Crystal & Space group & Method & Calculated energy gap [eV] \\
\hline
CaCuF4 & I41/a & HSE & 5.29 \\